Computed values

LuScSi (#139) by BEEF-vdW (remark: doubtful: the average over energy may be far from the value at the Fermi level itself, and can even change the other way) -> density of states N(E) averaged over approximately EF ± 0.2 eV 1.170 states/eV per atom
In2NbBr6 (#12) by MS-B86bl -> density of states N(E) averaged over approximately EF ± 0.2 eV 1.049 states/eV per atom
Sc5Bi4Te (I4/mmm) by PBEsol -> density of states N(E) averaged over approximately EF ± 0.2 eV 0.318 states/eV per atom
Hf2CrIr2CuGa2 (#115) by PBEsol -> density of states N(E) averaged over approximately EF ± 0.2 eV 0.475 states/eV per atom, spin polarization near EF -41.61 %, maximum local spin moment 1.589 Bohr magnetons
W5Mo (C2/m), +3.6% biaxial strain in the (100) plane by r2SCAN -> density of states N(E) averaged over approximately EF ± 0.2 eV 0.447 states/eV per atom, strain energy 72.14 meV/atom, average in-plane normal stress (+ tensile, − compressive) 19.38 GPa
WIr2Co (#38) by WC -> density of states N(E) averaged over approximately EF ± 0.2 eV 0.683 states/eV per atom, spin polarization near EF 5.50 %, maximum local spin moment 0.644 Bohr magnetons
UNi4Sn (#216) by PBEsol (remark: doubtful) -> density of states N(E) averaged over approximately EF ± 0.2 eV 1.594 states/eV per atom
NbAlMo6 (#123) by M11-L -> density of states N(E) averaged over approximately EF ± 0.2 eV 0.856 states/eV per atom
Mg3La3Pt2Ag (#189) by r2SCAN -> density of states N(E) averaged over approximately EF ± 0.2 eV 0.718 states/eV per atom
Zr2NbSb (#123) by BLYP -> density of states N(E) averaged over approximately EF ± 0.2 eV 0.636 states/eV per atom, mean Fermi speed 3.941 10⁵ m/s
ScZr2Ag3Al3 (#38) by PBEsol+SOC -> density of states N(E) averaged over approximately EF ± 0.2 eV 0.546 states/eV per atom
MgSc4Al5 (#123), +3% biaxial strain in the (001) plane by optB86b-vdW -> density of states N(E) averaged over approximately EF ± 0.2 eV 0.642 states/eV per atom
Au5Al2 (#139), at 2.5 GPa by MN12-L -> density of states N(E) averaged over approximately EF ± 0.2 eV 0.260 states/eV per atom
TiPtTe4 (#10), at 2 GPa by rev-vdW-DF2 -> density of states N(E) averaged over approximately EF ± 0.2 eV 0.645 states/eV per atom
Pd2Si (#194) by PBEsol -> density of states N(E) averaged over approximately EF ± 0.2 eV 0.446 states/eV per atom
CsCl-type CdTe by HSE06 -> density of states N(E) averaged over approximately EF ± 0.2 eV 0.585 states/eV per atom, mean Fermi speed 9.679 10⁵ m/s